Simulation summary

Calculations on a neutral Ga vacancy (site 3 of 3) in YFe6Ga6 (Immm) (26-atom cell, from the pure elements) with PET-OMat-S (machine-learned potential) yield an energy of formation of 2.4 eV. Calculations on Ge1 Mg3 Si1 (Pmc2_1) with DFT-r2SCAN yield an atomic volume of 19 Å^3/atom.